transition-state theory on ωB97M-V//r2SCAN+rVV10 gives the reaction O-H* + Ru(EtCp)2 → O-Ru(EtCp)* + EtCpH (Ru(EtCp)2 = bis(ethylcyclopentadienyl)ruthenium) at a full inhibitor layer of (tert-butyl)(dimethylamino)dimethylsilane (bound by SiMe2(tBu)(NMe2) + H* → SiC6H15* + C2H7N; 0.7 per nm²) on methylated a-SiO2 (SiOCH model) with 2.8 Si-CH3 and 1.4 OH per nm² (cell footprint 1.45 nm², gas pressure set to 10 Pa) (remark: not checked against measurements; one patch of a glass that a learned potential made; the slab may have a lower form; with estimated vibrations) an Arrhenius E_a of the reaction from the adsorbed state at 250 °C of 2.77 eV, a log10[k(250 °C)/s⁻¹] for the adsorbed precursor state reacting of -13.5, a common logarithm of the rate coefficient for the reverse process (per second) at 250 °C of 6.8, an E_a for desorption of the gaseous product (Arrhenius, 250 °C) of 1.23 eV, a log10 k in s⁻¹ for the product desorption step at 250 °C of 7.4 and a base-10 logarithm of the reactive sticking coefficient, 250 °C of -24.0.

transition-state theory on rev-vdW-DF2//r2SCAN+rVV10 gives the reaction [C4H9O3P]H* + MoO2Cl2 → [C4H9O3P]MoOCl2(OH)* at a full inhibitor layer of butylphosphonic acid (bound by BuPO3H2 + OH* → PC4H10O3* + H2O; 5.4 per nm²) on amorphous Al2O3 with 7.2 OH/nm² (cell footprint 1.11 nm², gas pressure set to 10 Pa) (remark: not checked against measurements; an unconfirmed saddle; one patch of a glass that a learned potential made; the reference layer relaxed to a lower form; the slab has a lower form; with estimated vibrations) an Arrhenius E_a of the reaction from the adsorbed state at 400 °C of 1.28 eV, a log10[k(400 °C)/s⁻¹] for the adsorbed precursor state reacting of 2.8, a common logarithm of the rate coefficient for the reverse process (per second) at 400 °C of 7.0 and a base-10 logarithm of the per-site forward rate in s⁻¹ at 400 °C, assuming no reverse reaction of -8.2.

transition-state theory on optB88-vdW//r2SCAN+rVV10 predicts that the reaction [C2H5O]* + Hf(MeCp)2Me(OMe) → Me* + [C2H5O]Hf(MeCp)2(OMe) (Hf(MeCp)2Me(OMe) = methoxo(methyl)bis(methylcyclopentadienyl)hafnium) at a full inhibitor layer of ethanol (bound by EtOH → C2H5O* + ½ H2; 4.7 per nm²), less one molecule per cell, on Cu(111) (clean surface) (cell footprint 1.48 nm², gas pressure set to 10 Pa) (remark: not checked against measurements; a higher saddle may lie on the way; an unconfirmed saddle; with estimated vibrations) has an Arrhenius E_a of the reaction from the adsorbed state at 250 °C of 1.08 eV, a log10[k(250 °C)/s⁻¹] for the adsorbed precursor state reacting of 1.1, a common logarithm of the rate coefficient for the reverse process (per second) at 250 °C of -2.4 and a base-10 logarithm of the reactive sticking coefficient, 250 °C of -7.4.

transition-state theory on optB88-vdW//r2SCAN+rVV10 predicts that the reaction MoO2Cl2 → MoO2Cl2* (between the inhibitors) at a full inhibitor layer of butanethiol (bound by BuSH → C4H9S* + ½ H2; 5.7 per nm²), less one molecule per cell, on Ru(0001) (clean surface) (cell footprint 1.57 nm², gas pressure set to 10 Pa) (remark: not checked against measurements; from a constrained structure, not a true saddle; the adsorbed precursor is ionized, so this holds only at about one per cell; the top may be a constrained point on the way into the layer; with estimated vibrations) has an Arrhenius E_a of the reaction from the adsorbed state at 400 °C of 0.56 eV and a log10[k(400 °C)/s⁻¹] for the adsorbed precursor state reacting of 8.0.

transition-state theory on rev-vdW-DF2//r2SCAN+rVV10 predicts that the reaction NH2* + benzotriazole → C6H4N3* + NH3 on amorphous Si3N4 with surface densities of 4.3 NH2 and 4.3 NH per nm² (cell footprint 1.16 nm², gas pressure set to 10 Pa) (remark: this method missed its lab check on sticking probabilities; its edge-sharing tetrahedra may be unusually reactive; one patch of a glass that a learned potential made; the saddle may be that of another motion; the slab has a lower form) has an Arrhenius E_a of the reaction from the adsorbed state at 250 °C of 1.14 eV, a log10[k(250 °C)/s⁻¹] for the adsorbed precursor state reacting of 1.9, a common logarithm of the rate coefficient for the reverse process (per second) at 250 °C of 4.2 and a base-10 logarithm of the reactive sticking coefficient, 250 °C of -6.3.

transition-state theory on optB88-vdW//r2SCAN+rVV10 predicts that the reaction C5H13O3Si* + H2 → C5H14O3Si + H* at a full inhibitor layer of trimethoxy(propyl)silane (bound by Si(nPr)(OMe)3 + H* → SiC5H13O2* + CH4O; 2.5 per nm²) on amorphous HfO2 with 6.7 OH/nm² (cell footprint 1.19 nm², gas pressure set to 10 Pa) (remark: r2SCAN+rVV10 missed its lab check on layers' densities and losses; a higher saddle may lie on the way; an approximate top, which may be no true saddle; an unconfirmed saddle; one patch of a glass that a learned potential made; the reference surface relaxed to a lower form; the saddle may be that of another motion; with estimated vibrations) has an Arrhenius E_a of the reaction from the adsorbed state at 250 °C of 1.76 eV, a log10[k(250 °C)/s⁻¹] for the adsorbed precursor state reacting of -7.3, a common logarithm of the rate coefficient for the reverse process (per second) at 250 °C of 12.8 and a base-10 logarithm of the reactive sticking coefficient, 250 °C of -22.0.

transition-state theory on r2SCAN+rVV10 predicts that the reaction Mo(C6H6)2 → C12H11Mo* + H* (by C-H scission) at a full inhibitor layer of (dimethylamino)trimethylsilane (bound by SiMe3(NMe2) → SiC5H14N* + ½ H2; 2.0 per nm²) on Mo(110) (clean surface) (cell footprint 1.54 nm², gas pressure set to 10 Pa) (remark: not checked against measurements; an unconfirmed saddle; the inhibitors move aside, over an unknown barrier; with estimated vibrations) has an Arrhenius E_a of the reaction from the adsorbed state at 250 °C of 0.70 eV, a log₁₀ of the Arrhenius prefactor for the surface reaction starting from the adsorbed state, in s⁻¹, at 250 °C of 11.8, a log10[k(250 °C)/s⁻¹] for the adsorbed precursor state reacting of 5.0 and a common logarithm of the rate coefficient for the reverse process (per second) at 250 °C of 1.6.